interstitial Al in amorphous BN with sp²-hybridized bonding, average of the lowest-energy sites of the cells by DD-PBE0 on r²SCAN geometries (remark: not checked against measurements; the glass is a bond-switching model; charge or spin leaves the guest in some cells; an electronic state is unsure; a charge between them is left out, as it didn't stay on the guest) → (3+/+) charge transition level above the VBM 0.26 eV
AlN, H_i-Be_Al associate, most favourable atomic arrangement for each defect charge by HSE (remark: the pair may not be bound; not checked against measurements) → (0/2-) charge transition level above the VBM 4.42 eV, dε(0/-2)/dP, referenced to the VBM 2 meV/GPa, d(EC − ET)/dp, 0/-2 level 41 meV/GPa
4H-SiC in P63mc, F on C's site next to a vacancy of C, on the hexagonal site of C and the quasi-cubic site of C, net spin 0 μB at charge +1 and 1 μB at charge 0, in a metastable form at charge 0 by HSE (remark: it has rearranged away from the named sites) → (+/0) charge transition level above the VBM 2.37 eV, donor ionization energy (+/0) 0.77 eV
rutile TiO2 in P42/mnm, Fe_Ti center, total magnetization (μB): 4 for q = 0, 5 for q = -1 by HISS (remark: depends on the cell's size; this method missed its lab check) → acceptor ionization energy (0/-) 0.71 eV, (0/-) charge transition level below the CBM 3.44 eV
GaAl3P4 in P-43m, Sr_Al center, ordered phase of the alloy by r²SCAN with HSE06 band edges + a polaron self-interaction correction (remark: a charge may not be stable; this method missed its lab check) → acceptor ionization energy (0/-) 0.83 eV, (0/-) charge transition level below the CBM 1.47 eV
monoclinic HfO2 in P21/c, Sc_Hf-Mg_Hf associate, most favourable atomic arrangement for each defect charge by DD-r²SCAN (remark: the pair may not be bound; its two charges lie on unlike sites or axes; not checked against measurements) → (-/3-) charge transition level above the VBM 2.02 eV, dε(-1/-3)/dP, referenced to the VBM 14 meV/GPa, d(EC − ET)/dp, -1/-3 level -6 meV/GPa
monoclinic Ga2O3, F_O-Be_Ga associate, most favourable atomic arrangement for each defect charge by HSE (remark: not checked against measurements) → (+/0) charge transition level above the VBM 0.48 eV, dε(+1/0)/dP, referenced to the VBM -8 meV/GPa, d(EC − ET)/dp, +1/0 level 54 meV/GPa
Fe on Zr's site in free-standing monolayer 1T-ZrS2 by r²SCAN+rVV10 + SOC (remark: one charge is never the lowest in HSE06 (negative U); such values missed their lab check) → (+/0) charge transition level above the VBM 0.10 eV, donor ionization energy (+/0) 1.39 eV, ε(+1/0) vs. vacuum -6.66 eV, acceptor ionization energy (0/-) 0.53 eV, (0/-) charge transition level below the CBM 0.96 eV, ε(0/-1) vs. vacuum -6.22 eV